Simulation summary

## RbZnSb (P-6m2)
HSE06 hybrid DFT results
calculated bandgap energy: 1.0 eV